compound	case	method	remark	result
monoclinic hafnium(IV) oxide	defect pair of a substitutional Al impurity at the Hf site and a substitutional Sn impurity at the Hf site, in the q = -3 charge state	r²SCAN	such values missed their lab check	initial-state O 1s core-level binding energy shift relative to the pristine crystal for an atom 3.2 Å from the defect center (2nd highest value among 3 inequivalent site types at that distance) -0.77 eV; initial-state O 1s core-level binding-energy shift relative to the perfect crystal (single atom 3.2 Å from the defect center, highest value among 3 inequivalent sites at that distance) -0.68 eV; initial-state shift in O 1s core-electron binding energy (ΔCEBE) from its perfect-crystal value, for a single atom 3.3 Å from the defect center -1.42 eV; initial-state shift in O 1s core-electron binding energy (ΔCEBE) from its perfect-crystal value, for a single atom 3.4 Å from the defect center -0.75 eV; initial-state shift in O 1s core-electron binding energy (ΔCEBE) from its perfect-crystal value, for a single atom 3.8 Å from the defect center -0.51 eV; initial-state shift in O 1s core-electron binding energy (ΔCEBE) from its perfect-crystal value, for a single atom 4.1 Å from the defect center -0.98 eV
α-quartz silicon(IV) oxide	defect pair of a substitutional S impurity at the O site and a substitutional S impurity at the O site, in the q = 0 charge state	r²SCAN	such values missed their lab check	initial-state O 1s core-level binding-energy shift relative to the perfect crystal (single atom 2.5 Å from the defect center, lower value of the 2 inequivalent sites at that distance) 0.07 eV; initial-state chemical shift of the oxygen 1s binding energy, referenced to the perfect lattice, for the atom with the higher value of 2 distinct kinds lying 2.5 Å from the centre of the defect 0.15 eV; initial-state shift in O 1s core-electron binding energy (ΔCEBE) from its perfect-crystal value, for a single atom 2.6 Å from the defect center 0.07 eV; initial-state shift in O 1s core-electron binding energy (ΔCEBE) from its perfect-crystal value, for a single atom 3.2 Å from the defect center 0.04 eV; initial-state O 1s core-level binding-energy shift relative to the perfect crystal (single atom 3.3 Å from the defect center, lower value of the 2 inequivalent sites at that distance) -0.08 eV; initial-state chemical shift of the oxygen 1s binding energy, referenced to the perfect lattice, for the atom with the higher value of 2 distinct kinds lying 3.3 Å from the centre of the defect -0.02 eV